Computed values

Compound & Space group & Theory & Remark & Result \\
\hline
RbRe$_2$O$_6$ & Fd$\bar{3}$m & DFT-HSE06 & - & net magnetic moment μ 0.33 Bohr magnetons per atom \\
CSi$_7$ & P$\bar{4}$3m & optB88-vdW & doubtful & near-Fermi-level density of states (DOS, window half-width ≈ 0.2 eV) 0.025 states/eV per atom \\